Simulation summary

m-hafnium(IV) oxide, nitrogen incorporated on the oxygen sublattice adjacent to niobium incorporated on the hafnium sublattice, most favourable atomic arrangement for each defect charge / DFT (r2SCAN) (remark: the pair may not be bound; the supercell may bias an open shell's anisotropy; not checked against measurements) / dΔE_f/dε for (001) in-plane biaxial strain (positive in tension), q = -2, εF = 0 at the VBM: -107 meV/% / formation energy strain slope, uniaxial tension ∥ [100], q = -2, EF − E_VBM = 0: -121 meV/%